Calculated properties

| Crystal | Case | Method | Remark | Energy of the transition state relative to the neutral dangling bond alone and H2O in the gas [eV] |
|---|---|---|---|---|
| near-interface As-Ga3 dangling bond for HfO2 on GaAs(110) | 1.2 Å into the GaAs from interface 2, the lower (110) face of GaAs against HfO2, total charge 0, reaction: As• + H2O → As-OH + H | r2SCAN meta-GGA | one path at one site in one model; the released atom ends up bonded, not free; an end point may not be fully relaxed; more than one step, with one saddle converged; not checked against measurements | 1.37 |